Calculated properties

| formula | symmetry | case | theory | result |
|---|---|---|---|---|
| ScAgZn4 | P63mc | - | HSE03 | density of states within about 0.4 eV of the Fermi level 0.434 states/eV per atom |
| Al4CoMnNi2 | P4/mmm | - | rVV10 | density of states within about 0.4 eV of the Fermi level 0.749 states/eV per atom; energy of mixing from MnNiAl2 and CoNiAl2 in the P4/mmm structure 16.19 meV/atom |
| MgRhY | Pnma | - | r2SCAN+SOC | density of states within about 0.4 eV of the Fermi level 0.491 states/eV per atom |
| Al5CuTi4 | P3m1 | - | BEEF-vdW | density of states within about 0.4 eV of the Fermi level 0.787 states/eV per atom |
| 1T-TiS2 | P-3m1 | Pd substituting for Ti, 1 in 9 | rVV10 | density of states within about 0.4 eV of the Fermi level 0.290 states/eV per atom |
| Fe3Pd5 | Cmmm | - | r2SCAN+rVV10 | density of states within about 0.4 eV of the Fermi level 0.679 states/eV per atom; spin polarisation near the Fermi level -61.88 %; largest spin moment on one atom 3.437 μB |
| Sc6Ag5Cu | Immm | - | r2SCAN | density of states within about 0.4 eV of the Fermi level 0.803 states/eV per atom |
| Al2GaPt4Y | R-3m | neutral Y vacancy (VY), 32-atom supercell | PBEsol | density of states within about 0.4 eV of the Fermi level 0.337 states/eV per atom |
| B2Co9Si4 | I-42m | neutral Co vacancy (VCo) (12-fold site), 30-atom supercell | r2SCAN | density of states within about 0.4 eV of the Fermi level 0.547 states/eV per atom; spin polarisation near the Fermi level -23.65 %; net spin moment of the cell 11.02 μB; largest spin moment on one atom 1.030 μB |
| Ag5In3 | P3m1 | Ni substitutional on Ag (NiAg) (site 3 of 5), on 1 of 20 sublattice sites | r2SCAN | density of states within about 0.4 eV of the Fermi level 0.368 states/eV per atom |
| distrontium cuprate | Immm | - | TM | density of states within about 0.4 eV of the Fermi level 0.139 states/eV per atom |
| AsMo9Nb3S6Se17 | P31m | - | PBEsol | density of states within about 0.4 eV of the Fermi level 0.344 states/eV per atom |